DFT results

Q: What does PBE0@PBE give for GeSiO4 in I-4, tetragonal?
A: The computed E_gap is 7.57 eV.